Calculated properties

crystal; symmetry; system; method; remark; static dielectric constant ε_0; experimental value
InAl₄P₃As₂; R3m, rhombohedral; under 4.5 GPa; DFT (r2SCAN); -; 10.0; -
MgCd₂ZnS₄ (magnesium cadmium zinc sulfide); R3m, rhombohedral; -; r²SCAN+D4; -; 8.2; -
LiSrIrH₆ (lithium strontium iridium hydride); F-43m, cubic; -; DFT (r2SCAN); -; 20.8; -
GaO; Imm2; -0.5% uniaxial strain along [010]; DFT (r2SCAN); -; 7.6; -
CsIrSe2; P63/mmc; -; DFT (PBEsol); doubtful; 13.3; -
LiInO₂ (lithium indate); I-42d, tetragonal; -; DFT (r2SCAN); -; 7.8; -
Pb₃S₂I₂; C2/m, monoclinic; -; DFT (PBEsol); doubtful; 39.1; -
RaTe; Fm-3m; -; DFT (PBEsol); -; 12.7; -
K₃Lu₃Se₄S₂; C2/m, monoclinic; -; DFT (PBEsol); -; 12.7; -
BaCd₃Sn₂O₈ (barium cadmium tin oxide); Pm, monoclinic; -; DFT (r2SCAN); -; 14.8; -
BaSr₂CaTe₄ (barium strontium calcium telluride); P2/m, monoclinic; -; DFT (PBEsol); -; 12.9; -
LaSeO3H; P21/m; -; DFT (PBEsol); -; 9.7; -
Zr₂Pt₂AlSb (zirconium platinum aluminum antimonide); I-42d, tetragonal; -; DFT (PBEsol); doubtful; 21.7; -
27R-carborundum; -; +0.8% isotropic strain within the (0001) plane; DFT (PBEsol); -; 10.7; unstrained SiC (phase not stated): static permittivity = 10 (at high frequency)
NaSc2BiO6; R3; -; DFT (PBEsol); -; 15.4; -
Sr2PtH4; I4/mmm; -; DFT (PBEsol); -; 16.1; -